{"compound": "ScTi2N2", "space_group": "R-3m", "system": "neutral N vacancy, N-rich", "method": "r2SCAN", "formation energy [eV]": 4.57}
{"compound": "CoNi3As8", "space_group": "R-3, rhombohedral", "system": "(10-11) facet", "method": "the study of adsorption in HSE06+D4 (starting from r²SCAN's structures)", "remark": "on one of two sides that nearly tie", "adsorption energy of Cl by HSE06+D4 [eV]": -0.87}
{"compound": "NaBa2Y3Ag3Te9", "space_group": "Cmcm", "system": "(110) surface", "method": "PBEsol", "surface energy [J/m²]": 0.39}
{"compound": "CdAl4O7", "space_group": "C2/c, monoclinic", "method": "r2SCAN", "density [g/cm³]": 3.78, "energy above competing phases [meV/atom]": 20, "cohesive energy [eV/atom]": 5.89}
{"compound": "C11b MoSi2", "method": "r2SCAN", "root-mean-square Fermi velocity [10⁵ m/s]": 6.36, "plasma frequency along a [eV]": 2.15, "plasma frequency along b [eV]": 2.15, "plasma frequency along c [eV]": 2.64}
{"compound": "CuMgTeSe3O10", "space_group": "P1, triclinic", "method": "r²SCAN+U+rVV10", "bulk modulus [GPa]": 36}
{"compound": "NaLi2TaO4", "space_group": "C2/c, monoclinic", "method": "r2SCAN", "density [g/cm³]": 5.63, "cohesive energy [eV/atom]": 5.58}
{"compound": "Zr4PdCuGe4P2S2", "space_group": "I4/mmm, tetragonal", "method": "r2SCAN", "volume [Å³ per atom]": 17.3}
{"compound": "AgAlSiTe4", "space_group": "I-4, tetragonal", "method": "r²SCAN+rVV10", "bulk modulus [GPa]": 33}
{"compound": "TlInS2", "space_group": "R-3m, rhombohedral", "system": "(0001) facet", "method": "r2SCAN", "ionization potential [eV]": 4.49}
{"compound": "Sr4MgCrTi2O12", "space_group": "P4mm, tetragonal", "method": "a learned potential, on a structure that the potential relaxed and DFT didn't", "volume by a learned potential, on a structure that it relaxed and DFT didn't [Å³ per atom]": 11.77, "formation energy by a learned potential, on a structure that it relaxed and DFT didn't [eV per atom]": -3.035, "energy above rivals by a learned potential, on a structure that it relaxed and DFT didn't [meV per atom]": 71}
{"compound": "Y2Hf2N3", "space_group": "C2/m, monoclinic", "system": "neutral nitrogen vacancy defect, N-rich", "method": "r2SCAN", "formation energy [eV]": 4.61}
{"compound": "InCl", "space_group": "Cmcm, orthorhombic", "system": "(101) facet", "method": "r²SCAN+rVV10", "surface energy [J/m²]": 0.20}
{"compound": "Cu2CdSnTe3Se", "space_group": "Cm, monoclinic", "method": "r²SCAN+rVV10", "shear modulus [GPa]": 21, "Young's modulus [GPa]": 55}
{"compound": "Sr4Sc13Hf6In5C8O4", "space_group": "I4/mmm, tetragonal", "method": "r2SCAN", "bulk modulus [GPa]": 84}
{"compound": "HgMn3O7", "space_group": "P-1", "method": "r²SCAN+U", "volume [Å³ per atom]": 12.1}
{"compound": "D024 HfPt3", "space_group": "P6_3/mmc, hexagonal", "system": "(0001) facet, slab: large", "method": "BEEF-vdW, on RPBE's structures", "adsorption energy of H by BEEF-vdW [eV]": -0.42, "adsorption energy of CO by BEEF-vdW [eV]": -1.43, "adsorption energy of H less that of CO by BEEF-vdW [eV]": 1.01}
{"compound": "RhAu2Al2", "space_group": "I4/mmm", "method": "r2SCAN", "shear modulus [GPa]": 38, "Young's modulus [GPa]": 107}
{"compound": "MoTe2", "space_group": "P-62c, hexagonal", "system": "(0001) facet", "method": "r²SCAN+D4", "ionization potential [eV]": 5.04, "observed": "MoTe2 (P63/mmc): ionisation energy 4.9 eV ((0001) face, photoemission)"}
{"compound": "orthorhombic MnNiSi", "system": "(112) facet", "method": "r2SCAN", "work function [eV]": 4.69}
{"compound": "ZrNbGa4", "space_group": "C2/m, monoclinic", "method": "r2SCAN", "calculated band gap [eV]": 0.00}
{"compound": "Pt4Ag3Au5", "space_group": "P-62m, hexagonal", "system": "(0001) facet, slab: large", "method": "the study of adsorption in BEEF-vdW (on RPBE's structures)", "spread of the adsorption energy of OH over BEEF-vdW's ensemble [eV]": 0.18, "spread of the adsorption energy of OOH over BEEF-vdW's ensemble [eV]": 0.32, "spread of the adsorption energy of OH less that of OOH over BEEF-vdW's ensemble [eV]": 0.16}
{"compound": "NaLi2AlS3", "space_group": "Pnma", "method": "HSE06+D3", "volume [Å³ per atom]": 19.3}
{"compound": "CrO(PO4)", "space_group": "P4/n, tetragonal", "method": "r2SCAN", "bulk modulus [GPa]": 39}